DFT results

With LAK on r²SCAN geometries, we obtain for a Zn atom (bonded to 5 O; 3.96 Å from the defect) at an O vacancy holding two H (charge +2; as one H on metal and a hydroxyl; the missing O was bonded to 4 Zn; nearest metals Zn at 1.9 Å, Zn at 1.9 Å, Zn at 2.0 Å, Zn at 2.0 Å and Ga at 3.6 Å) in amorphous In-Ga-Zn oxide (In:Ga:Zn = 5:1:6) (remark: such values missed their lab check; a learned potential made the glass; the sign means little, as η is near 1) a zinc-67 quadrupolar coupling C_Q of 14.1 MHz. With r2SCAN, we obtain for a Zn atom (neighbours O at 1.94, 1.98 and 2.08 Å; H at 1.61 Å; nearest metal Ga at 2.87 Å; 1.61 Å from the defect) at an O vacancy with one H 2.7 Å away (charge -1; as H on metal; the missing O was bonded to 2 In and 1 Ga; the metals nearest to the vacant site are In at 1.5 Å, Ga at 1.7 Å, In at 2.9 Å, Zn at 3.2 Å and In at 3.3 Å) in amorphous mixed oxide of indium, gallium and zinc in the atomic proportions 3:1:1 (remark: such values missed their lab check; a learned potential made the glass; metals trap two of the electrons, and in HSE06 such forms are almost never as stable as charge +1; includes a lasting rearrangement of the glass; the sign means little, as η is near 1) a zinc-67 quadrupolar coupling C_Q of -16.8 MHz and an EFG asymmetry parameter η of 0.89. With HSE06 on r²SCAN geometries, we obtain for a Zn atom (neighbours O at 1.91, 1.95 and 2.07 Å; H at 1.65 Å; nearest metal Zn at 2.72 Å; 1.65 Å from the defect) at an O vacancy with one H 2.8 Å away (charge -1; as H on metal; the missing O was bonded to 2 In, 1 Ga and 1 Zn; the metals nearest to the vacant site are In at 1.5 Å, In at 2.1 Å, Zn at 2.2 Å, Ga at 2.2 Å and Ga at 3.4 Å) in amorphous In-Ga-Zn oxide (In:Ga:Zn = 3:1:2) (remark: such values missed their lab check; a learned potential made the glass; metals trap two of the electrons, and in HSE06 such forms are almost never as stable as charge +1) a zinc-67 quadrupolar coupling C_Q of 27.8 MHz and an EFG asymmetry parameter η of 0.27. With LAK on r²SCAN geometries, we obtain for a Zn atom (bonded to 4 O at 1.89 to 2.06 Å) in amorphous Ga-Zn mixed oxide with a molar Ga-to-Zn ratio of 1:1 (defect-free, melt-quenched sample 8) (remark: such values missed their lab check; a learned potential made the glass) a zinc-67 quadrupolar coupling C_Q of 15.8 MHz. Calculations on a Zn atom (bonded to 4 O; 2.90 Å from the defect) at an O vacancy (charge 0; the missing O was bonded to 1 In and 2 Ga; nearest metals Ga at 1.5 Å, Ga at 1.6 Å, In at 2.3 Å, Zn at 2.9 Å and Zn at 2.9 Å) in amorphous mixed oxide of indium, gallium and zinc in the atomic proportions 1:2:1 with HSE06 on r²SCAN geometries (remark: such values missed their lab check; a learned potential made the glass) yield a zinc-67 quadrupolar coupling C_Q of 14.4 MHz. Calculations on a Zn atom (bonded to 4 O at 1.94 to 2.05 Å) in amorphous mixed oxide of indium, gallium and zinc in the atomic proportions 2:1:3 (defect-free, melt-quenched sample 5) with r²SCAN with semicore states (remark: such values missed their lab check; a learned potential made the glass) yield a zinc-67 quadrupolar coupling C_Q of -15.2 MHz. With HSE06 on r²SCAN geometries, we obtain for a Zn atom (bonded to 3 O and 1 H; to 3 O without the defect; 1.73 Å from the defect) at interstitial H (charge -1; as H on metal; nearest metals Zn at 1.7 Å, Zn at 1.7 Å, Ga at 2.5 Å, Ga at 3.1 Å and Ga at 3.3 Å) in amorphous Ga-Zn mixed oxide with a molar Ga-to-Zn ratio of 2:1 (remark: such values missed their lab check; a learned potential made the glass; usually not the lowest form at this charge; includes a lasting rearrangement of the glass) a zinc-67 quadrupolar coupling C_Q of 21.2 MHz. With LAK on r²SCAN geometries, we obtain for a Zn atom (bonded to 4 O; 3.39 Å from the defect) at an O vacancy holding two H (charge 0; as two H on metals; the missing O was bonded to 1 In, 1 Ga and 2 Zn; nearest metals In at 2.1 Å, Zn at 2.1 Å, Zn at 2.1 Å, Ga at 2.5 Å and Zn at 3.4 Å) in amorphous mixed oxide of indium, gallium and zinc in the atomic proportions 1:1:2 (remark: such values missed their lab check; a learned potential made the glass) a zinc-67 quadrupolar coupling C_Q of -27.6 MHz. Calculations on a Zn atom (bonded to 4 O; 3.17 Å from the defect) at interstitial H (charge -1; as H on metal; nearest metals Zn at 1.8 Å, In at 1.8 Å, Zn at 3.2 Å, Ga at 3.4 Å and Ga at 3.7 Å) in amorphous mixed oxide of indium, gallium and zinc in the atomic proportions 4:1:1 with HSE06 on r²SCAN geometries (remark: such values missed their lab check; a learned potential made the glass; usually not the lowest form at this charge; includes a lasting rearrangement of the glass) yield a zinc-67 quadrupolar coupling C_Q of -30.0 MHz. With r²SCAN with semicore states, we obtain for a Zn atom (bonded to 4 O at 1.94 to 2.14 Å) in amorphous Ga-Zn mixed oxide with a molar Ga-to-Zn ratio of 1:5 (defect-free, melt-quenched sample 6) (remark: such values missed their lab check; a learned potential made the glass) a zinc-67 quadrupolar coupling C_Q of -18.9 MHz. Calculations on a Zn atom (bonded to 3 O; to 4 O without the defect; 1.84 Å from the defect) at an O vacancy (charge 0; the missing O was bonded to 4 Zn; nearest metals Zn at 1.6 Å, Zn at 1.7 Å, Zn at 1.8 Å, Zn at 2.5 Å and In at 3.0 Å) in amorphous In-Zn mixed oxide with a molar In-to-Zn ratio of 1:5 with LAK on r²SCAN geometries (remark: such values missed their lab check; a learned potential made the glass; it may ionize in a larger cell; the sign means little, as η is near 1) yield a zinc-67 quadrupolar coupling C_Q of -18.8 MHz. Calculations on a Zn atom (bonded to 3 O; to 4 O without the defect; 2.53 Å from the defect) at interstitial H (charge -1; as a hydroxyl; nearest metals Zn at 2.5 Å, In at 2.6 Å, In at 2.8 Å, Zn at 2.8 Å and In at 3.5 Å) in amorphous In-Zn oxide (In:Zn = 1:1) with r2SCAN (remark: such values missed their lab check; a learned potential made the glass; it may ionize in a larger cell; metals trap two of the electrons, and in HSE06 such forms are almost never as stable as charge +1; includes a lasting rearrangement of the glass) yield a zinc-67 quadrupolar coupling C_Q of 48.9 MHz and an EFG asymmetry parameter η of 0.37. Calculations on a Zn atom (bonded to 4 O; 3.44 Å from the defect) at an O vacancy with one H 2.4 Å away (charge -1; as H on metal; the missing O was bonded to 2 In and 2 Zn; the metals nearest to the vacant site are In at 1.8 Å, Zn at 2.2 Å, In at 2.4 Å, Zn at 2.4 Å and Zn at 3.5 Å) in amorphous In-Zn oxide (In:Zn = 1:2) with LAK on r²SCAN geometries (remark: such values missed their lab check; a learned potential made the glass; it may ionize in a larger cell; metals trap two of the electrons, and in HSE06 such forms are almost never as stable as charge +1) yield a zinc-67 quadrupolar coupling C_Q of 16.1 MHz. With LAK on r²SCAN geometries, we obtain for a Zn atom (bonded to 4 O; 3.87 Å from the defect) at an O vacancy (charge +2; the missing O was bonded to 2 In and 2 Zn; nearest metals Zn at 2.2 Å, Zn at 2.2 Å, Ga at 2.7 Å, In at 2.8 Å and In at 2.9 Å) in amorphous mixed oxide of indium, gallium and zinc in the atomic proportions 1:1:4 (remark: such values missed their lab check; a learned potential made the glass) a zinc-67 quadrupolar coupling C_Q of 19.2 MHz. With LAK on r²SCAN geometries, we obtain for a Zn atom (bonded to 4 O; 3.94 Å from the defect) at an O vacancy holding one H (charge -1; as H on metal; the missing O was bonded to 1 In, 1 Ga and 1 Zn; nearest metals Ga at 1.5 Å, Zn at 1.9 Å, In at 2.0 Å, Zn at 3.4 Å and Zn at 3.7 Å) in amorphous mixed oxide of indium, gallium and zinc in the atomic proportions 2:1:2 (remark: such values missed their lab check; a learned potential made the glass; it may ionize in a larger cell; metals trap two of the electrons, and in HSE06 such forms are almost never as stable as charge +1) a zinc-67 quadrupolar coupling C_Q of -24.4 MHz. With r²SCAN with semicore states, we obtain for a Zn atom (bonded to 4 O at 1.96 to 2.06 Å) in amorphous In-Zn mixed oxide with a molar In-to-Zn ratio of 2:1 (defect-free, melt-quenched sample 6) (remark: such values missed their lab check; a learned potential made the glass) a zinc-67 quadrupolar coupling C_Q of -15.9 MHz. With LAK on r²SCAN geometries, we obtain for a Zn atom (bonded to 5 O; 3.14 Å from the defect) at an O vacancy (charge 0; the missing O was bonded to 1 In, 2 Ga and 1 Zn; nearest metals Ga at 1.5 Å, Zn at 1.8 Å, In at 2.3 Å, Ga at 2.8 Å and Zn at 3.1 Å) in amorphous mixed oxide of indium, gallium and zinc in the atomic proportions 1:4:1 (remark: such values missed their lab check; a learned potential made the glass) a zinc-67 quadrupolar coupling C_Q of -19.9 MHz. Calculations on a Zn atom (with a share of the trapped electrons; neighbours O at 2.00, 2.11 and 2.12 Å; nearest metal Zn at 2.53 Å; 1.54 Å from the defect) at an O vacancy with one H 3.5 Å away (charge -1; as H on metal; the missing O was bonded to 3 In and 1 Zn; the metals nearest to the vacant site are Zn at 1.5 Å, Zn at 1.7 Å, Zn at 1.8 Å, Zn at 2.4 Å and Zn at 3.2 Å) in InGaZnO₄ with an amorphous structure with r2SCAN (remark: such values missed their lab check; a learned potential made the glass; metals trap two of the electrons, and in HSE06 such forms are almost never as stable as charge +1; includes a lasting rearrangement of the glass) yield a zinc-67 quadrupolar coupling C_Q of -13.9 MHz and an EFG asymmetry parameter η of 0.54. Calculations on a Zn atom (bonded to 4 O; 3.70 Å from the defect) at interstitial H (charge -1; as a hydroxyl; nearest metals Ga at 2.3 Å, Ga at 2.6 Å, Ga at 2.7 Å, Zn at 3.0 Å and Ga at 3.2 Å) in amorphous Ga-Zn oxide (Ga:Zn = 5:1) with r2SCAN (remark: such values missed their lab check; a learned potential made the glass; metals trap two of the electrons; includes a lasting rearrangement of the glass) yield a zinc-67 quadrupolar coupling C_Q of -19.7 MHz and an EFG asymmetry parameter η of 0.51. Calculations on a Zn atom (bonded to 4 O; 2.86 Å from the defect) at interstitial H (charge +1; as a hydroxyl; nearest metals Zn at 2.3 Å, Zn at 2.4 Å, In at 2.7 Å, Zn at 2.9 Å and Zn at 3.2 Å) in amorphous In-Zn mixed oxide with a molar In-to-Zn ratio of 1:3 with LAK on r²SCAN geometries (remark: such values missed their lab check; a learned potential made the glass; includes a lasting rearrangement of the glass) yield a zinc-67 quadrupolar coupling C_Q of 11.6 MHz. With HSE06 on r²SCAN geometries, we obtain for a Zn atom (bonded to 4 O; to 5 O without the defect; 2.26 Å from the defect) at an O vacancy with one H 6.0 Å away (charge -1; as H on metal; the missing O was bonded to 1 In and 2 Ga; the metals nearest to the vacant site are In at 2.0 Å, Zn at 2.3 Å, Ga at 2.5 Å, Ga at 3.0 Å and In at 3.1 Å) in amorphous mixed oxide of indium, gallium and zinc in the atomic proportions 2:3:1 (remark: such values missed their lab check; a learned potential made the glass; it may ionize in a larger cell; metals trap two of the electrons, and in HSE06 such forms are almost never as stable as charge +1) a zinc-67 quadrupolar coupling C_Q of 17.2 MHz. With LAK on r²SCAN geometries, we obtain for a Zn atom (neighbours O at 1.97, 1.98 and 1.99 Å; H at 1.68 Å; nearest metal Ga at 2.89 Å; 1.68 Å from the defect) at interstitial H (charge -1; as H on metal; nearest metals Zn at 1.7 Å, Zn at 1.7 Å, Ga at 2.6 Å, Ga at 3.0 Å and Zn at 3.6 Å) in amorphous mixed oxide of indium, gallium and zinc in the atomic proportions 1:3:2 (remark: such values missed their lab check; a learned potential made the glass; usually not the lowest form at this charge) a zinc-67 quadrupolar coupling C_Q of 20.7 MHz and an EFG asymmetry parameter η of 0.47. With HSE06 on r²SCAN geometries, we obtain for a Zn atom (bonded to 4 O; 2.86 Å from the defect) at interstitial H (charge +1; as a hydroxyl; nearest metals Ga at 2.2 Å, Ga at 2.4 Å, Zn at 2.5 Å, Zn at 2.7 Å and Zn at 2.9 Å) in amorphous Ga-Zn mixed oxide with a molar Ga-to-Zn ratio of 1:2 (remark: such values missed their lab check; a learned potential made the glass) a zinc-67 quadrupolar coupling C_Q of -29.4 MHz.